Calculated properties

Calculations on YSeH [P-6m2] (-1.2% strain applied along the [11-20] axis) with LDA yield an energy relative to the unstrained cell of 1.285 meV/atom and a uniaxial stress, positive in tension of -2.148 GPa.
With PBEsol, we obtain for La3Sc2N5 [C2/m] (at p = 6 GPa) a lattice constant a of 11.66 Å, a lattice constant b of 3.416 Å, a lattice constant c of 8.488 Å, a density of 6.526 g/cm³ and a mean distance to the nearest neighbour of 2.321 Å.
Calculations on Ti2RuCu [P4mm] with PET-OMat-S (machine-learned potential) yield a bulk modulus of 152 GPa.
Calculations on CdSn5S6 [Pm] (+1.5% biaxial strain in the (010) plane, other dimensions held) with HSEsol yield a calculated smallest direct gap of 1.299 eV.